formula & space group & system & functional & remark & result \\
\hline
a-Al$_2$O$_3$ functionalized with OH at 7.2 groups/nm² & - & N atom (bonded to H, C and N; donating an H bond to O) of intact adsorbed 1,2,4-triazole, at a coverage of 0.90/nm² & PBEsol ΔSCF on r²SCAN+rVV10 geometries & not checked against measurements; one small patch, and a learned potential made the glass; the surface is metastable, as it has a lower form & core-level N 1s binding-energy shift (relative to N bonded to H, C and N in gaseous triazole) -0.75 eV \\
a-SiO$_2$ functionalized with OH at 4.1 groups/nm² & - & N atom (in a molecule with no bond to the surface; bonded to 2 C and Zr; one of 3 alike) of intact adsorbed ZrCp(NMe2)3, at a coverage of 0.69/nm² & HSE06 ΔSCF on r²SCAN+rVV10 geometries & not checked against measurements; one small patch, and a learned potential made the glass; the surface is metastable, as it has a lower form; at best metastable, as a reacted form is lower & N 1s core-level shift relative to N bonded to 2 C and Zr in gas-phase ZrCp(NMe2)3 0.52 eV \\
NH$_2$- and NH-covered beta-phase Si$_3$N$_4$(0001) (6.0 and 6.0 per nm², respectively) & - & N atom (in C10H24MoN3; bonded to C and Mo; one of 2 alike) of the adsorbed product of the step N-H* + Mo(NtBu)2(NMe2)2 → N-Mo(NtBu)2(NMe2)* + HNMe2, at a coverage of 0.67/nm² & r²SCAN ΔSCF on r²SCAN+rVV10 geometries & not checked against measurements; the product may have lower forms & core-level N 1s binding-energy shift (relative to N bonded to C and Mo in gaseous Mo(NtBu)2(NMe2)2) -0.77 eV; initial-state part of the N 1s shift (relative to N bonded to C and Mo in gaseous Mo(NtBu)2(NMe2)2) 0.00 eV; final-state (screening) part of the N 1s shift (relative to N bonded to C and Mo in gaseous Mo(NtBu)2(NMe2)2) -0.77 eV \\
surface-hydroxylated m-HfO$_2$(-111) (2.3 OH_t and 2.3 OH_br per nm²) & - & N atom (bonded to N and C; accepting an H bond from O) of intact adsorbed benzotriazole, at a coverage of 0.76/nm² & r²SCAN ΔSCF on r²SCAN+rVV10 geometries & not checked against measurements & core-level N 1s binding-energy shift (relative to N bonded to N and C in gaseous benzotriazole) -0.29 eV; initial-state part of the N 1s shift (relative to N bonded to N and C in gaseous benzotriazole) 1.02 eV; final-state (screening) part of the N 1s shift (relative to N bonded to N and C in gaseous benzotriazole) -1.31 eV \\
TiSi$_2$(001) (Strukturbericht C54, clean surface) & - & N atom (bonded to H and 2 C, and to Ti of the surface) of intact adsorbed HNMe2, at a coverage of 0.64/nm² & PBEsol ΔSCF on r²SCAN+rVV10 geometries & not checked against measurements; the thin slab distorts; the surface is metastable, as it has a lower form & core-level N 1s binding-energy shift (relative to N bonded to H and 2 C in gaseous HNMe2, after adding the adsorbate-free surface's work function) -0.48 eV \\
Ir(111) (clean surface) & - & N atom (in C6H18N3Si; bonded to 2 C and Si, and to Ir of the surface; one of 2 alike) of reacted SiH(NMe2)3 (split into C6H18N3Si (on Ir) and H (on Ir)), at a coverage of 0.98/nm² & PBEsol ΔSCF on r²SCAN+rVV10 geometries & not checked against measurements; other products may be lower & work-function-corrected N 1s BE shift (adsorbate-free surface Φ added) relative to N coordinated to 2 C and one Si in tris(dimethylamino)silane (TDMAS) vapor 0.99 eV \\
Mo(110) (clean surface) & - & N atom (in C2H6N; bonded to 2 C, and to 2 Mo of the surface) of the adsorbed product of the step SiMe3* → SiMe2* + Me* (earlier: SiMe3(NMe2) dissociates at its bond to NMe2), at a coverage of 0.89/nm² & PBEsol ΔSCF on r²SCAN+rVV10 geometries & not checked against measurements; the product may have lower forms & N 1s core-level shift vs. N bound to 2 C and Si in gas-phase DMATMS after adding the work function of the adsorbate-free surface -0.50 eV \\
2H-WS2 & P63/mmc & Cl on S's site next to N on S's site, 2H polytype, at the measured lattice, charge 0, atom: N with 3 W at 2.00 to 2.01 Å, part of the defect & HSE06 ΔSCF on r²SCAN geometries & such values missed their lab check & N 1s core-level shift with respect to N_S in the -1 charge state 0.72 eV \\
Ru(0001) (clean surface) & - & N atom (in NH; bonded to H, and to 3 Ru of the surface) of the adsorbed product of the step NH2* → NH* + H* (earlier: NH2 is adsorbed alone), at a coverage of 0.99/nm² & RPBE ΔSCF on r²SCAN+rVV10 geometries & not checked against measurements; the product may have lower forms & shift in N 1s core ionisation energy (binding energy plus adsorbate-free surface work function) relative to nitrogen attached to 3 H in NH$_3$ gas -2.95 eV \\
monoclinic Ga$_2$O$_3$ & - & pair made of nitrogen incorporated on the oxygen sublattice and tin incorporated on the gallium sublattice, charge 0, on the O site with 4 Ga at 1.87 to 2.07 Å and the Ga site with 6 O at 1.94 to 2.07 Å, atom: N with 3 Ga at 1.87 to 2.00 Å and 1 Sn at 2.06 Å, part of the defect & PBEsol ΔSCF on r²SCAN geometries & such values missed their lab check & N 1s core-level shift with respect to N_O in the -1 charge state 0.71 eV \\
Rh(111) (clean surface) & - & N atom (bonded to 2 C and Zr, and to Rh of the surface; one of 3 alike) of intact adsorbed ZrCp(NMe2)3, at a coverage of 1.01/nm² & PBEsol ΔSCF on r²SCAN+rVV10 geometries & not checked against measurements & N 1s photoemission binding-energy shift ΔE$_b$ from the N site bonded to 2 C and Zr in the gas-phase (C5H5)Zr(NMe2)3 precursor, corrected by adding the surface's pre-adsorption work function 1.03 eV \\
Si4O5N2 on Si(001) & - & N atom (bonded to 3 Si at 1.70 to 1.73 Å; 6.1 Å from the defect's centre; 1.9 Å into the amorphous Si4O5N2 from the interface) at a Si vacancy (charge -1; spin moment 1 μB; 1.8 Å into the Si from the interface) in a stack & HSE06 ΔSCF & atoms' shifts narrowly missed their lab check; one small model of the interface; the mean of any spin-split line & ΔE$_B$(N 1s) relative to the same atom in the defect-free system -0.18 eV \\
Si$_3$N$_4$ on polar-face Al$_{0.25}$Ga$_{0.75}$N & - & N atom (bonded to 2 Si at 1.64 to 1.65 Å with an angle of 137°; 3.0 Å from the defect's centre; 3.7 Å into the amorphous Si3N4 from the interface at the N face (000-1) of Al0.25Ga0.75N) at an N vacancy (charge -1; 1.8 Å into the amorphous Si3N4 from the interface at the N face (000-1) of Al0.25Ga0.75N) in a stack & r²SCAN ΔSCF on HSE06 geometries & atoms' shifts narrowly missed their lab check; one small model of the interface & ΔE$_B$(N 1s) relative to the same atom in the defect-free system -2.35 eV \\
bare, unpassivated (110) RuAl & - & N atom (bonded to 2 C and Zr, and to Ru of the surface; one of 2 alike) of intact adsorbed ZrCp(NMe2)3, at a coverage of 1.00/nm² & PBEsol ΔSCF on r²SCAN+rVV10 geometries & not checked against measurements & N 1s photoemission binding-energy shift ΔE$_b$ from the N site bonded to 2 C and Zr in the gas-phase (C5H5)Zr(NMe2)3 precursor, corrected by adding the surface's pre-adsorption work function 0.58 eV \\
sinoite (Si$_2$N$_2$O) & - & interstitial hydrogen, charge +1, atom: N with 1 H at 1.04 Å and 3 Si at 1.83 to 1.85 Å, 1.0 Å from the defect & r²SCAN ΔSCF & such values missed their lab check & N 1s XPS chemical shift relative to the defect-free host 3.16 eV; initial-state N 1s binding-energy shift with respect to the pristine crystal 3.02 eV; final-state contribution to the N 1s core-level shift relative to the perfect crystal 0.14 eV \\
OH-terminated m-ZrO$_2$(-111) (4.5 bridging OH nm⁻²) & - & N atom (in C11H24HfN3; bonded to H, 2 C and Hf; donating an H bond to O) of reacted HfCp(NMe2)3 (turned into C11H24HfN3 (with H from the slab, on O)), at a coverage of 0.75/nm² & r²SCAN ΔSCF on r²SCAN+rVV10 geometries & not checked against measurements; other products may be lower & ΔBE(N 1s) vs. N bonded to 2 C and 1 Hf in HfCp(NMe2)3(g) 0.98 eV; ΔBE_initial(N 1s) vs. N bonded to 2 C and Hf in HfCp(NMe2)3(g) 1.46 eV; final-state term of ΔE$_B$(N 1s) relative to N bonded to 2 C and Hf in gaseous Hf(C5H5)(NMe2)3 -0.48 eV \\